Calculations on monoclinic HfO2 (space group P21/c) with HSE06 hybrid DFT yield a heat of formation of -3.64 eV atom⁻¹. In experiments on it, the formation enthalpy is -1145 kJ/mol, or -3.956 eV/atom (monoclinic).
With DFT (PBEsol), we obtain for ScAlGe (space group C2/m) a heat of formation of -0.58 eV atom⁻¹.